Task: estimate the optB86b-vdW on r2SCAN geometries result for vacancy-mediated migration of Y in Ni2Al3 (P-3m1, trigonal) (substitutional on the Ni site, paired with a Ni vacancy, chemical potentials limited by the elemental phases or spontaneous vacancy formation, competing compounds neglected) (remark: the same calculation in r2SCAN missed its lab check; diffusion in real samples may be far faster).
Answer: activation energy of diffusion with equilibrium vacancies (Ni-rich) 3.61 eV and activation energy of diffusion with equilibrium vacancies (Al-rich) 2.06 eV

Task: estimate the r2SCAN+rVV10//rev-vdW-DF2 result for the reaction Mo((CH3)3CN)2(N(CH3)2)2* → Mo((CH3)3CN)(N(CH3)2)2* + (CH3)3CN* on Si-terminated tetragonal MoSi2(112) precovered with 4.8 Cl per nm² (surface cell area 1.65 nm²) (remark: the same calculation in rev-vdW-DF2 missed its lab check on clean surfaces' barriers; the surface itself rearranges; the layer rearranges into a higher form than its reference, and a lower one may exist; only an estimate, as no saddle converged).
Answer: activation barrier from the adsorbed reactant 2.62 eV and energy of the transition state relative to the gas-phase reactant 0.34 eV

Q: What does B2GP-PLYP-D3(BJ)//ωB97X-D3(BJ) give for the splitting of a free BCl2(NC4H8) molecule into neutral BCl(NC4H8) and Cl fragments (ligand: pyrrolidino) (remark: not checked against measurements)?
A: The bond dissociation energy at 0 K is 5.15 eV.

Task: estimate the r2SCAN+rVV10 result for a polar o-phase (Pca21) Hf0.5Zr0.5O2 (001) film with 6 layers of metal ions and vacuum on both sides (polarization parallel to c, Hf and Zr on alternate planes, 1×2 cell, 2 × (OH⁻ added at the polarization's positive face, H⁺ added at its negative face), 1 Ca substituting Hf and 1 O vacancy per 53 Å² cell, dopants in the middle layers of the film) (remark: not checked against measurements; sensitive to the arrangement of H; the k-mesh can miss a band edge).
Answer: ionisation energy (polarization's positive face) 6.49 eV, ionisation energy (polarization's negative face) 5.94 eV, electron affinity (polarization's positive face) 2.48 eV, electron affinity (polarization's negative face) 1.93 eV and calculated band gap (counting any surface states) 4.01 eV

Q: What does DD-PBE0 on HSE06 geometries give for Au on Si's site next to In on Si's site in diamond cubic Si (Fd-3m) (charge -1, spin 1/2, about Cs symmetry, nucleus: Si with 3 Si at 2.33 to 2.36 Å and 1 In at 2.54 Å, 4.57 Å from the atom with the most spin, mean of 2 alike)?
A: The net spin on the atom (in its Voronoi cell) is 0.029 electrons.

Task: estimate the r2SCAN ΔSCF on r2SCAN+rVV10 geometries result for a C atom (in C6H13O3V; bonded to 3 H and C; C-C 1.49 Å; one of 2 alike) of the adsorbed product of the step O-VO(OiPr)2* + H → O-VO(OiPr)(OCMe2)* + H2 (earlier: VO(OiPr)3 binds at O-H and loses OiPr as iPrOH) on α-cristobalite SiO2(101) with 4.9 single silanols per nm² (coverage 0.61 per nm²) (remark: its lab check passed, but had no case like this; the product may have lower forms; less sure, as electrons probably drifted into a level that the hole pulls down).
Answer: core-level C 1s binding energy (from the vacuum level of the adsorbate-free surface, calibrated to one measured line) 290.88 eV

Q: What does r2SCAN on r2SCAN+rVV10 geometries give for the adsorbed product of the step O-H* + O-Ti(NEtMe)3* → (O)2Ti(NEtMe)2* + HNEtMe (earlier: Ti(NEtMe)4 binds at O-H and loses NEtMe as HNEtMe) on hydroxyl-covered anatase TiO2(001) with a terminal OH density of 4.7 × 10¹⁴ cm⁻² (surface coverage 0.78 nm⁻²) (remark: the real surface's full reconstruction is left out; the product may have lower forms)?
A: The shift of the vacuum level by the adsorbate (relative to the adsorbate-free surface) is -0.79 eV.

Q: What does transition-state theory with Eckart tunneling on PBE0-D3(BJ)//ωB97X-D3(BJ) give for the ligand-exchange pathway from GeH4 + SiCl4 to GeH3Cl + SiHCl3 in the gas phase (remark: not checked against measurements)?
A: The log10 of the rate constant in cm³ molecule⁻¹ s⁻¹ (100 °C, high-pressure limit) is -39.0, the log10 of the rate constant in cm³ molecule⁻¹ s⁻¹ (200 °C, high-pressure limit) is -33.5, the log10 of the rate constant in cm³ molecule⁻¹ s⁻¹ (300 °C, high-pressure limit) is -29.9 and the log10 of the rate constant in cm³ molecule⁻¹ s⁻¹ (400 °C, high-pressure limit) is -27.3.

Task: estimate the HSE06 on r2SCAN geometries result for a Ga atom (neighbours O at 1.80, 1.84 and 1.91 Å; H at 1.60 Å; nearest metal Zn at 2.72 Å; 1.6 Å from the defect) at an O vacancy holding two H (charge 0; as two H on metals; the missing O was bonded to 2 Ga and 1 Zn; nearest metals Ga at 1.8 Å, Ga at 1.9 Å, Zn at 2.5 Å, Ga at 2.6 Å and Zn at 3.2 Å) in amorphous In-Ga-Zn oxide (In:Ga:Zn = 1:3:6) (remark: such values missed their lab check; a learned potential made the glass).
Answer: quadrupole coupling C_Q of ⁷¹Ga 16.2 MHz and field-gradient asymmetry η 0.79

Task: estimate the HSE06 hybrid DFT result for F on O's site next to F on O's site in monoclinic ZrO2 (P21/c) (charge +1, spin 1/2, on the O site with 3 Zr at a mean 2.09 Å and the O site with 3 Zr at a mean 2.09 Å, about C1 symmetry, nucleus: Zr with 7 O at 2.07 to 2.27 Å, 3.28 Å from the atom with the most spin) (remark: not checked against measurements).
Answer: quadrupole coupling eQVzz/h of ⁹¹Zr -16.8 MHz and field-gradient asymmetry η 0.33

Task: estimate the HISS result for a V_Ge center in the near-interface region of SiO2-on-Si0.5Ge0.5(001) with Si0.5Ge0.5 strained in plane to Si (6.2 Å into Si0.5Ge0.5 from interface 2, local environment 2 Ge + 2 Si) (remark: one site in one model; shallow levels aren't counted).
Answer: stable charge with the Fermi level at the VBM of Si0.5Ge0.5 0.00 e and stable charge with the Fermi level at the CBM of Si0.5Ge0.5 -2 e

Q: What does PBEsol on HSE06 geometries give for the (N_O–Sc_Hf) defect complex in monoclinic HfO2 (P21/c, monoclinic) (charge -1, spin 1/2, on the O site with 4 Hf at a mean 2.20 Å, about C1 symmetry, nucleus: Hf with 6 O at 2.03 to 2.29 Å and 1 N at 2.13 Å, 2.13 Å from the atom with the most spin) (remark: this charge is never the stable one)?
A: The net spin on the atom (in its Voronoi cell) is -0.003 electrons.